Computed values

At the r2SCAN-D4/SMD//B3LYP-D4 with no outer waters and a literature proton hydration energy level, the aqueous equilibrium [Hf(C2H3O2)2(OH)2(H2O)2] ⇌ [Hf(C2H3O2)2(OH)3(H2O)]⁻ + H⁺ (ligand, in any protonation state: acetate) (remark: the same calculation in ωB97M-V/SMD missed its lab check; the method's mean absolute error on like measurements is 4.0 log units) shows a pK_a at 25 °C of 6.3.
At the ωB97M-V/SMD//B3LYP-D4 with no outer waters and a literature proton hydration energy level, the loss of H⁺ from [Mg(C2H4NO2)(H2O)4]⁺ to give [Mg(C2H4NO2)(OH)(H2O)3] in water (ligand, in any protonation state: glycinate) (remark: this method missed its lab check; the method's mean absolute error on like measurements is 4.1 log units) shows a pK_a at 25 °C of 12.8 and a Δ_rG° at 25 °C of 73.0 kJ/mol.
At the ωB97M-V/SMD//B3LYP-D4 with 12 explicit outer waters level, the aqueous equilibrium [Pb(HSO4)(H2O)6]⁺ ⇌ [Pb(SO4)(H2O)3] + 3 H2O + H⁺ (ligand, in any protonation state: sulfate) (remark: this method missed its lab check; the method's mean absolute error on like measurements is 1.6 log units) shows a pK_a at 25 °C of 0.9 and a Δ_rG° at 25 °C of 5.0 kJ/mol.
According to PBE0-D3(BJ)/SMD//B3LYP-D4 with no outer waters and a literature proton hydration energy, the dissociation of [Ba(C3H2O4)(H2O)8] into [Ba(C3H2O4)(OH)(H2O)5]⁻, H⁺ and 2 H2O in water (ligand, in any protonation state: malonate) (remark: the same calculation in ωB97M-V/SMD missed its lab check; the method's mean absolute error on like measurements is 4.1 log units) has a pK_a at 25 °C of 17.8.
At the ωB97M-V/SMD//B3LYP-D4 with 12 explicit outer waters level, the aqueous equilibrium [As(C6H4O2)(OH)4]⁻ ⇌ [AsO3(C6H5O2)]²⁻ + H2O + H⁺ (ligand, in any protonation state: catecholate) (remark: this method missed its lab check; the method's mean absolute error on like measurements is 1.6 log units) shows a pK_a at 25 °C of 9.2 and a Δ_rG° at 25 °C of 52.4 kJ/mol.
At the PBE0-D3(BJ)/SMD//B3LYP-D4 with no outer waters and a literature proton hydration energy level, the aqueous equilibrium [Sr(C2O4)(H2O)6] ⇌ [Sr(C2O4)(OH)(H2O)5]⁻ + H⁺ (ligand, in any protonation state: oxalate) (remark: the same calculation in ωB97M-V/SMD missed its lab check; the method's mean absolute error on like measurements is 4.1 log units) shows a pK_a at 25 °C of 17.8.
According to DLPNO-CCSD(T)/CBS//B3LYP-D4 plus ωB97M-V/SMD solvation with no outer waters and a literature proton hydration energy, the acid ionization of [Sn(C3H2O4)(H2O)2] to [Sn(C3H2O4)(OH)]⁻ and H⁺ with loss of H2O in aqueous solution (ligand, in any protonation state: malonate) (remark: the same calculation in ωB97M-V/SMD missed its lab check; the method's mean absolute error on like measurements is 4.4 log units) has a pK_a at 25 °C of 2.6.
At the ωB97M-V/SMD//B3LYP-D4 with no outer waters and a literature proton hydration energy level, the reaction [Cr(C2H8N2)(H2O)4]³⁺ ⇌ [Cr(C2H8N2)(OH)(H2O)3]²⁺ + H⁺ in aqueous solution (ligand, in any protonation state: ethylenediamine) (remark: this method missed its lab check; the method's mean absolute error on like measurements is 4.1 log units) shows a pK_a at 25 °C of -4.0 and a Δ_rG° at 25 °C of -22.7 kJ/mol.
At the r2SCAN-D4/SMD//B3LYP-D4 with 12 explicit outer waters level, H⁺ release from aqueous [La(C3H2O4)(H2O)8]⁺ with elimination of H2O to form dissolved [La(C3H2O4)(OH)(H2O)6] (ligand, in any protonation state: malonate) (remark: the same calculation in ωB97M-V/SMD missed its lab check; the method's mean absolute error on like measurements is 2.6 log units) shows a pK_a at 25 °C of 10.3.
According to ωB97M-V/SMD//B3LYP-D4 with 12 explicit outer waters, the loss of H⁺ from [Ba(H2PO4)(H2O)7]⁺ to give [Ba(HPO4)(H2O)7] in water (ligand, in any protonation state: phosphate) (remark: this method missed its lab check; the method's mean absolute error on like measurements is 1.6 log units) has a pK_a at 25 °C of 5.3 and a Δ_rG° at 25 °C of 30.2 kJ/mol.
At the PBE0-D3(BJ)/SMD//B3LYP-D4 with no outer waters and a literature proton hydration energy level, the equilibrium [Sr(H3SiO4)(H2O)6]⁺ + H2O ⇌ [Sr(H3SiO4)(OH)(H2O)6] + H⁺ in aqueous solution (ligand, in any protonation state: silicate) (remark: the same calculation in ωB97M-V/SMD missed its lab check; the method's mean absolute error on like measurements is 4.1 log units) shows a pK_a at 25 °C of 16.3.
At the ωB97M-V/SMD//B3LYP-D4 with 12 explicit outer waters level, the loss of H⁺ from [VOF(H2O)4]⁺ to give [VOF(OH)(H2O)3] in water (remark: this method missed its lab check; the method's mean absolute error on like measurements is 1.6 log units; a structure keeps a stray imaginary mode) shows a pK_a at 25 °C of 5.8 and a Δ_rG° at 25 °C of 32.9 kJ/mol.
At the r2SCAN-D4/SMD//B3LYP-D4 with 12 explicit outer waters level, H⁺ release from aqueous [Co(C2H6O7P2)(H2O)4]⁺ with elimination of H2O to form dissolved [Co(C2H5O7P2)(H2O)3] (ligand, in any protonation state: 1-hydroxyethane-1,1-diphosphonate) (remark: the same calculation in ωB97M-V/SMD missed its lab check; the method's mean absolute error on like measurements is 2.6 log units; a ligand is largely a radical, so the oxidation state is only formal) shows a pK_a at 25 °C of 2.7.
At the ωB97M-V/SMD//B3LYP-D4 with no outer waters and a literature proton hydration energy level, the loss of H⁺ from [Ce(C2O4)(H2O)6]²⁺ to form [Ce(C2O4)(OH)(H2O)5]⁺ in aqueous solution (ligand, in any protonation state: oxalate) (remark: this method missed its lab check; the method's mean absolute error on like measurements is 4.1 log units) shows a pK_a at 25 °C of -4.0 and a Δ_rG° at 25 °C of -23.0 kJ/mol.
At the ωB97M-V/C-PCM//B3LYP-D4 with no outer waters and a literature proton hydration energy level, the ionization equilibrium [TeO(HO2)2(OH)3]⁻ ⇌ H⁺ + [TeO2(HO2)2(OH)2]²⁻ in water (ligand, in any protonation state: peroxide) (remark: the same calculation in ωB97M-V/SMD missed its lab check) shows a pK_a at 25 °C of 11.7.
According to r2SCAN-D4/SMD//B3LYP-D4 with no outer waters and a literature proton hydration energy, the aqueous equilibrium [Co(CH2N5)2(H2O)4] ⇌ [Co(CH2N5)2(OH)(H2O)]⁻ + 2 H2O + H⁺ (ligand, in any protonation state: 5-aminotetrazolate) (remark: the same calculation in ωB97M-V/SMD missed its lab check; the method's mean absolute error on like measurements is 4.0 log units) has a pK_a at 25 °C of 7.7.
At the PBE0-D3(BJ)/SMD//B3LYP-D4 with no outer waters and a literature proton hydration energy level, the aqueous equilibrium [Ni(C10H12N2O8)(H2O)]²⁻ ⇌ [Ni(C10H12N2O8)(OH)]³⁻ + H⁺ (ligand, in any protonation state: ethylenediaminetetraacetate) (remark: the same calculation in ωB97M-V/SMD missed its lab check; the method's mean absolute error on like measurements is 4.1 log units; a species may have a lower form) shows a pK_a at 25 °C of 20.8.